* thermal ALD of Cu on Cu(111) from Cu(P(CH3)3)(acac), then N2H4, doses: 10 Pa for 2 s then 100 Pa for 10 s, with 5 s purges, acac: acetylacetonate: a mean-field microkinetic model on optB88-vdW//rev-vdW-DF2 (worse than guessing on published processes) (remark: this model missed its lab check; the model has no sink for the precursor's carbon, so any that stays limits growth; near this end, growth that counts as self-limited may still rise with the dose) lower limit of the ALD temperature window (scanned from 50 to 400 °C) 175 °C
* thermal ALD NiSi2 on an Si-terminated NiSi2 (111) substrate, with a Ni(C5H4C2H5)2 dose followed by a Si2H6 dose, doses: 10 Pa for 2 s then 100 Pa for 10 s, with 5 s purges: a mean-field microkinetic model on r2SCAN+rVV10//rev-vdW-DF2 (worse than guessing on published processes) (remark: this model missed its lab check; growth from the precursor alone may be false; the model has no sink for the precursor's carbon, so any that stays limits growth; saturation is unsure, as dense layers rebuild the surface; the window has gaps; a dose's limit may be the assumed depth at some temperatures) lower limit of the ALD temperature window (scanned from 50 to 400 °C) 100 °C
* thermal Co(EtCp)2 + O3 ALD process for Co on the Co(0001) surface, doses: 10 Pa for 2 s then 100 Pa for 10 s, with 5 s purges: a mean-field microkinetic model on r2SCAN+rVV10//rev-vdW-DF2 (worse than guessing on published processes) (remark: this model missed its lab check; the growth of metal is probably false, as such processes give oxides; the model has no sink for the precursor's carbon, so any that stays limits growth; saturation is unsure, as dense layers rebuild the surface) lower limit of the ALD temperature window (scanned from 50 to 400 °C) 375 °C
* thermal ALD of Ru on Ru(10-11) from Ru(dmpd)2, then NH3, doses: 10 Pa for 2 s then 100 Pa for 10 s, with 5 s purges, dmpd: 2,4-dimethylpentadienyl: a mean-field microkinetic model on r2SCAN+rVV10//rev-vdW-DF2 (worse than guessing on published processes) (remark: this model missed its lab check; the model has no sink for the precursor's carbon, so any that stays limits growth) lower limit of the ALD temperature window (scanned from 50 to 400 °C) 375 °C
* thermal ALD of IrAl on Al/Ir-terminated IrAl(110) from Ir(C2H4)2Cp, then AlI3, then H2, doses: 10 Pa for 2 s then 100 Pa for 10 s then 100 Pa for 10 s, with 5 s purges: a mean-field microkinetic model on r2SCAN+rVV10//rev-vdW-DF2 (worse than guessing on published processes) (remark: this model missed its lab check; the window may not be saturated; the model has no sink for the precursor's carbon, so any that stays limits growth) lower limit of the ALD temperature window (scanned from 50 to 400 °C) 150 °C
* thermal ALD of TiN on N/Ti-terminated TiN(100) from Ti(N(CH3)2)3Cp, then H2, then NH3, doses: 10 Pa for 2 s then 100 Pa for 10 s then 100 Pa for 10 s, with 5 s purges: a mean-field microkinetic model on r2SCAN+rVV10//rev-vdW-DF2 (worse than guessing on published processes) (remark: this model missed its lab check; the model lacks some of a nitride's states, so a lack of growth may be false; growth from the precursor alone may be false; the model has no sink for the precursor's carbon, so any that stays limits growth) lower limit of the ALD temperature window (scanned from 50 to 400 °C) 400 °C
* thermal ALD of CuAl on Al/Cu-terminated η2-CuAl(001) (axes b < c < a) from [Cu(iPr-amd)]2, then AlH(CH3)2, doses: 10 Pa for 2 s then 100 Pa for 10 s, with 5 s purges, iPr-amd: N,N'-diisopropylacetamidinate: a mean-field microkinetic model on rev-vdW-DF2 (worse than guessing on published processes) (remark: this model missed its lab check; the window may not be saturated; growth from the precursor alone may be false; the precursor already loosens a ligand as it lands; the model has no sink for the precursor's carbon, so any that stays limits growth; rests on which adsorbates are assumed to crowd each other) lower limit of the ALD temperature window (scanned from 50 to 400 °C) 50 °C
* NiSi deposited by thermal ALD on Ni/Si-terminated NiSi(010) (axes b < a < c), Ni(CO)4 then SiH3N(CH3)2, doses: 10 Pa for 2 s then 100 Pa for 10 s, with 5 s purges: a mean-field microkinetic model on optB88-vdW//rev-vdW-DF2 (worse than guessing on published processes) (remark: this model missed its lab check; growth from the precursor alone may be false; the model has no sink for the precursor's carbon, so any that stays limits growth; saturation is unsure, as dense layers rebuild the surface; a dose's limit may be the assumed depth at some temperatures) lower limit of the ALD temperature window (scanned from 50 to 400 °C) 50 °C
* thermal ALD of Ir on Ir(111) from Ir(C2H4)2Cp, then CH3CH2I, then H2, doses: 10 Pa for 2 s then 100 Pa for 10 s then 100 Pa for 10 s, with 5 s purges: a mean-field microkinetic model on r2SCAN+rVV10//rev-vdW-DF2 (worse than guessing on published processes) (remark: this model missed its lab check; the model has no sink for the precursor's carbon, so any that stays limits growth) lower limit of the ALD temperature window (scanned from 50 to 400 °C) 225 °C
* thermal ALD of MoSi2 on Si-terminated hexagonal MoSi2(10-11) from MoCl4, then SiH3Cl, doses: 10 Pa for 2 s then 100 Pa for 10 s, with 5 s purges: a mean-field microkinetic model on rev-vdW-DF2 (worse than guessing on published processes) (remark: this model missed its lab check; some by-products' volatility is assumed; saturation is unsure, as dense layers rebuild the surface; the precursor may go on decomposing, so the real window may end far lower; the film may be impure; a dose's limit may be the assumed depth at some temperatures) lower limit of the ALD temperature window (scanned from 50 to 400 °C) 200 °C, upper temperature limit of the ALD window (scanned from 50 to 400 °C) 400 °C